## In3GaBi4 (P-43m), Al substituting for Ga, 1 in 4
r2SCAN results
density of states within about 0.4 eV of the Fermi level: 0.384 states/eV per atom

## Ba$_{3}$CaAu (R$\bar{3}$m), Hf$_{\mathrm{Ca}}$, 1 in 7
r2SCAN results
density of states within about 0.4 eV of the Fermi level: 1.419 states/eV per atom

## Pd$_{6}$AgSb (P4/mmm), neutral V$_{\mathrm{Ag}}$, 32-atom cell
HSE06 results
density of states within about 0.4 eV of the Fermi level: 0.563 states/eV per atom

## YRu$_{2}$CP (C2/c), Ca$_{\mathrm{Y}}$, 1 in 6
PBEsol results
density of states within about 0.4 eV of the Fermi level: 0.384 states/eV per atom

## Pd2BiTe3 (P-3m1), I substituting for Te, 1 in 18
optB88-vdW results
density of states within about 0.4 eV of the Fermi level: 0.489 states/eV per atom

## Y$_{8}$PtSe$_{3}$S$_{4}$ (R$\bar{3}$m), neutral V$_{\mathrm{Y}}$ (next to 3 S and 3 Se), 64-atom cell
r2SCAN results
density of states within about 0.4 eV of the Fermi level: 0.424 states/eV per atom

## CuAg$_{3}$Al$_{3}$ (R3)
PBEsol results
density of states within about 0.4 eV of the Fermi level: 0.299 states/eV per atom
shear modulus (Hill average): 32.80 GPa
Young's modulus (Hill average): 89.56 GPa
elastic constant C11: 152.1 GPa
elastic constant C12: 91.44 GPa
elastic constant C13: 79.95 GPa

## Ba2NbMoO6 (Fm-3m)
PBEsol results
density of states within about 0.4 eV of the Fermi level: 0.346 states/eV per atom
spin polarisation near the Fermi level: 19.46 %
largest spin moment on one atom: 0.666 μB